First-principles data

1. gaseous AlMe3(NHMe2), name: (dimethylamine)trimethylaluminium: binary-encounter-Bethe (BEB) theory on Hartree-Fock orbitals with an ωB97M-V threshold (remark: not checked against measurements) ⟨σ_ion v⟩ for Maxwellian electrons at kT_e = 2 eV 6.6e-16 m³/s, ⟨σ_ion v⟩ for Maxwellian electrons at kT_e = 3 eV 4.7e-15 m³/s, ⟨σ_ion v⟩ for Maxwellian electrons at kT_e = 5 eV 2.9e-14 m³/s, ⟨σ_ion v⟩ for Maxwellian electrons at kT_e = 10 eV 1.5e-13 m³/s
2. the gas-phase reaction Hf(CH3O)3Cp + C6H5OH → Hf(OC6H5)(CH3O)3 + CpH, second reactant: a molecular model of a phenolic hydroxyl; surface modeled: an oxidised carbon mask, or a resist: PW6B95-D3(BJ)//ωB97X-D3(BJ) (remark: not checked against measurements) enthalpy change from reactants to products at 298 K 6.0 kJ mol⁻¹
3. the gas-phase oxidative addition Ir(acac)(CO)2 + HCl → IrH(acac)Cl(CO)2, acac: acetylacetonate: transition-state theory with Eckart tunneling on PW6B95-D3(BJ)//ωB97X-D3(BJ) (remark: the same calculation in ωB97M-V missed its lab check on rates; may be far slower at low pressure) log10 k_HPL at 100 °C (k in cm³/molecule/s) -24.8, log10 k_HPL at 200 °C (k in cm³/molecule/s) -22.3, log10 k_HPL at 300 °C (k in cm³/molecule/s) -20.6, log10 k_HPL at 400 °C (k in cm³/molecule/s) -19.5
4. 6.25 cat.% Y + 6.25 cat.% Gd co-doped tetragonal ZrO2 (P42/nmc) with compensating O vacancies on 3.12% of O sites, relaxed lattice parameters and positions (zero stress), one Zr28Y2Gd2O62 SQS, no configurational averaging: r²SCAN+rVV10 V per cation 34.00 Å³
5. gas-phase reaction [BEt3]2 → 2 BEt3: CCSD(T)//PBE0-D3(BJ) (remark: not checked against measurements; the dimer is a loose pair) dissociation enthalpy ΔH at 298 K 18.6 kJ mol⁻¹
6. the aqueous equilibrium [Mg(H2O)6]²⁺ + C2O4²⁻ ⇌ [Mg(C2O4)(H2O)4] + 2 H2O, ligand, in any protonation state: oxalate: ωB97M-V/SMD//B3LYP-D4 with no outer waters (remark: this method missed its lab check; the method's mean absolute error on like measurements is 8.1 log units) log10 of the stability constant at 25 °C 12.3, ΔG°_rxn(25 °C) -70.0 kJ mol⁻¹
7. P42/nmc tetragonal ZrO2, Al on 12.5% of cation sites, compensating O vacancies on 3.12% of O sites, relaxed lattice parameters and positions (zero stress), one Zr28Al4O62 SQS, no configurational averaging: r²SCAN (remark: the same calculation in r2SCAN+rVV10 missed its lab check; the tetragonal cell is distorted, and is tetragonal only on average) tr(ε^S)/3 (static, relative) 27.8, lowest eigenvalue of the clamped static dielectric tensor 22.7, middle eigenvalue of the static dielectric tensor at fixed strain 28.9, greatest principal value of the static relative permittivity tensor at zero strain change 31.7
8. β-Si3N4(0001) (NH2: 6.0 nm⁻², NH: 6.0 nm⁻²), band of the rock of CH3 bonded to N (mixed with the Hf-N stretch of N bonded to two C and Hf; the 4th highest in wavenumber of 4 such; one mode per cell) at the reacting site after the step N-H* + HfCp(NMe2)3 → N-Hf(C5H5)(NMe2)2* + HNMe2, computational cell 1.5 nm² in area: rev-vdW-DF2 (remark: not checked against measurements; the product may have lower forms; less sure, as it couples to atoms that were held) IR band intensity per simulation cell (electric field along the surface normal) 2.1 km/mol
9. bare (0001)-oriented slab of hexagonal La2O3, surface O atom (bonded to 6 La; 2.0 Å below the adsorbate-free surface's top heavy atom) beside the adsorbed product of the step MoO2Cl2 → MoO2Cl* + Cl*, θ = 0.83 nm⁻²: r²SCAN+rVV10 (remark: the product may have lower forms) shortest O-La bond distance 2.58 Å, longest O–La bond 2.93 Å
10. gas-phase dissociative electron attachment e⁻ + Htriaz → (CH3)2CHNN + NHiPr⁻, parent molecule: 1,3-diisopropyltriazene: PBE0-D3(BJ)//ωB97X-D3(BJ) (remark: not checked against measurements) minimum energy thermochemically required for the reaction at 0 K 1.40 eV
11. AlMe2(OiPr) adsorbed on fluorinated monoclinic ZrO2(-111), with 18.0 F per nm², molecularly adsorbed at 0.75 per nm²: r²SCAN+rVV10 (remark: the surface is metastable, as it has a lower form; a bond of the surface opens) E_def(surface) 1.73 eV, ΔE_def of the adsorbate 1.17 eV, interaction energy of the deformed adsorbate and surface -5.03 eV, adsorption energy contribution from nonlocal vdW correlation -0.58 eV
12. H-passivated Si(100)-2×1 with each dimer atom bonded to one H, reaction Si-H* + Ru(cymene)(chd) → Si-Ru(cymene)(chd·H)* (Ru(cymene)(chd) = (1,3-cyclohexadiene)(p-cymene)ruthenium), 1.18 nm² of surface per supercell: rev-vdW-DF2//r²SCAN+rVV10 (remark: r2SCAN+rVV10 missed its lab check on barriers; a lower path may exist; crowded by its periodic images; the saddle covers only part of the step) barrier height measured from the adsorbed state 1.42 eV